First-principles data

PBEsol run on rhombohedral LaPtCuGa [R3m, no. 160] finished: elastic modulus C13 = 62.04 GPa, elastic modulus C33 = 119.0 GPa, elastic modulus C44 = 19.41 GPa, isotropically averaged Drude plasma energy = 4.892 eV, in-plane Drude plasma frequency = 5.512 eV, free-carrier plasma energy in the c direction = 3.323 eV